Calculated properties

compound  symmetry  case  method  remark  electron band mass [mₑ]
CdLa2MnO6  R-3  -  rVV10  -  1.60
GaBN2  R3m  -  r2SCAN  -  0.43
ε-tellurium(IV) iodide  -  +2.25% [001] uniaxial strain, lateral dimensions fixed  rev-vdW-DF2  -  1.10
RbAgPtF6  P312  -  rSCAN  doubtful  5.39
elemental nitrogen  P-1  +1.5% [010] uniaxial strain, lateral dimensions fixed  GAM  -  1.38
ZnSc4As4S  R3m  -1% uniaxial strain along [11-20]  r2SCAN  doubtful  3.39
Mg3Hg2SeTe4  R3m  -  PBEsol  -  0.05
In7P6Sb  Cm  -  r2SCAN  -  0.06
C6H4BBrO2  C2/c  biaxially strained by -0.75% in the (001) plane  r2SCAN  -  1.71
ordered In0.5Al0.5P  P-4m2  pressure: 2 GPa  LDA  -  0.35
zinc aluminate spinel  Fd-3m  under +1.5% shear between [001] and [110]  HSE06  -  0.37
Ga2AlB2N5  R3m  at 3 GPa  PBEsol  -  0.42
ordered Rb0.5K2.5P  P3m1  -  PBEsol+D3(BJ)  doubtful: the gap is so narrow that the bands may be inverted  0.14
B2PAs  R3m  biaxially strained by -2.4% in the (10-10) plane  PBEsol  -  0.31
ordered Hf0.25Zr0.25Ti0.5O2  Cm  -  r2SCAN  -  0.94
InAl6BN8  P3m1  -  TASK  -  0.68
LiCa2AgCl6  R3  biaxially strained by +2% in the (0001) plane  r2SCAN  -  0.53
ordered Mg0.25Cd0.25Zn0.5O  R3m  biaxially strained by +3% in the (11-20) plane  PBEsol  doubtful: the gap is so narrow that the bands may be inverted  0.11
BaBi2HfO6  R3  under +1.5% shear between [0001] and [1-100]  HSE06  doubtful  0.98
Cu2B2SSe3  Pc  -  r2SCAN  -  0.43
Ca2AlTaO6  Fm-3m  -  mBJ  -  0.92
Ba3Sr2PbO6  C2  -  rMS-RPBEl  -  0.70
strontium monosulfide  Pm-3m  pressure: 4.5 GPa  rSCAN  -  0.35
Rb2PbSe2  Ibam  in the Rb2PbTe2 lattice  AK13  doubtful  3.12